Calculated properties

1. Mn2FeOsSi8 [I4/mmm]: HSE06 hybrid DFT (remark: doubtful: the cell and its end members may not have kept one structure) energy of mixing from MnFeSi4 and MnOsSi4 in the P4/mmm structure 16.95 meV/atom